Calculated properties

r2SCAN run on CaIn3 (space group P63/mmc) finished: real part of the dielectric constant at a wavelength of 633 nm = -25, imaginary part of the dielectric constant at a wavelength of 633 nm = 17
r2SCAN run on Pt2Cu3Zn (space group Cmmm) finished: real part of the dielectric constant at a wavelength of 633 nm = -7.9, imaginary part of the dielectric constant at a wavelength of 633 nm = 19
r2SCAN run on BaRh3B2 (space group P6/mmm) finished: real part of the dielectric constant at a wavelength of 633 nm = -0.59, imaginary part of the dielectric constant at a wavelength of 633 nm = 18
r2SCAN run on BaNi2Ga (space group P63/mmc) finished: real part of the dielectric constant at a wavelength of 633 nm = -1.3, imaginary part of the dielectric constant at a wavelength of 633 nm = 12
r2SCAN run on La3OS2 (space group P-3m1) finished: real part of the dielectric constant at a wavelength of 633 nm = -4.6, imaginary part of the dielectric constant at a wavelength of 633 nm = 2.6
r2SCAN run on SrPtAuIn (space group R3m) finished: real part of the dielectric constant at a wavelength of 633 nm = -7.9, imaginary part of the dielectric constant at a wavelength of 633 nm = 7.5
r2SCAN run on ScHf3N (space group Pmn21) finished: real part of the dielectric constant at a wavelength of 633 nm = 0.80, imaginary part of the dielectric constant at a wavelength of 633 nm = 17
r2SCAN+rVV10 run on BaTl2Sb (space group P4mm) finished: real part of the dielectric constant at a wavelength of 633 nm = 11, imaginary part of the dielectric constant at a wavelength of 633 nm = 20
r2SCAN run on Ba2AuZn (space group Amm2) finished: real part of the dielectric constant at a wavelength of 633 nm = -9.0, imaginary part of the dielectric constant at a wavelength of 633 nm = 8.0
r2SCAN+rVV10 run on ZrBi2 (space group I4/mcm) finished: real part of the dielectric constant at a wavelength of 633 nm = 11, imaginary part of the dielectric constant at a wavelength of 633 nm = 32
r2SCAN run on La2Pt3Al4Si2 (space group Cmmm) finished: real part of the dielectric constant at a wavelength of 633 nm = -4.4, imaginary part of the dielectric constant at a wavelength of 633 nm = 13
r2SCAN run on Zr6PtO (space group P-1) finished: real part of the dielectric constant at a wavelength of 633 nm = -0.09, imaginary part of the dielectric constant at a wavelength of 633 nm = 24
r2SCAN run on Au3Zn4 (space group Immm) finished: real part of the dielectric constant at a wavelength of 633 nm = -19, imaginary part of the dielectric constant at a wavelength of 633 nm = 11
r2SCAN run on Y4Ga2Te (space group I-42d) finished: real part of the dielectric constant at a wavelength of 633 nm = 0.86, imaginary part of the dielectric constant at a wavelength of 633 nm = 12
r2SCAN run on Mg5Au6In (space group Immm) finished: real part of the dielectric constant at a wavelength of 633 nm = -32, imaginary part of the dielectric constant at a wavelength of 633 nm = 17
r2SCAN run on TiPt12Ga3 (space group P4/mmm) finished: real part of the dielectric constant at a wavelength of 633 nm = 12, imaginary part of the dielectric constant at a wavelength of 633 nm = 37